Calculated properties

Within HSE06 on r²SCAN geometries, an O atom (bonded to 2 In and 1 Zn; 2.56 Å from the defect) at interstitial H (charge -1; as a hydroxyl; nearest metals In at 2.5 Å, In at 2.5 Å, In at 2.8 Å, Zn at 2.8 Å and In at 3.0 Å) in amorphous InGaZnO₄ cooled from the melt at 270 K/ps (remark: such values missed their lab check; a learned potential made the glass; metals trap two of the electrons, and in HSE06 such forms are almost never as stable as charge +1) is found to have a NQCC C_Q for ¹⁷O of -4.94 MHz.
An O atom (bonded to 3 Ga; 2.74 Å from the defect) at an O vacancy holding one H (charge -1; as H on metal; the missing O was bonded to 1 In and 2 Ga; nearest metals Ga at 1.6 Å, Ga at 2.2 Å, In at 2.5 Å, Ga at 2.7 Å and Ga at 3.5 Å) in amorphous In-Ga-Zn-O (In:Ga:Zn = 2:3:1) was studied in LAK on r²SCAN geometries (remark: such values missed their lab check; a learned potential made the glass; it may ionize in a larger cell; metals trap two of the electrons, and in HSE06 such forms are almost never as stable as charge +1), where its NQCC C_Q for ¹⁷O equals 4.70 MHz.